DFT results

When V_O–2H complex in low-density a-InGaZnO₄ (4.75 g/cm³) (mean value over the sites) is calculated with HSE06 (relaxed in HSE06) + transition-state theory with r2SCAN prefactors (remark: a learned potential made the glass; not checked against measurements; a larger cell would probably lower r2SCAN's barrier at some sites), the log10 of the rate per second for two metal-bound H converting to H₂, lowest-barrier path, charge 0, at 100 °C is -3.5, the log10 of the rate per second for two metal-bound H converting to H₂, lowest-barrier path, charge 0, at 250 °C is 1.4 and the log10 of the rate per second for two metal-bound H converting to H₂, lowest-barrier path, charge 0, at 400 °C is 4.1.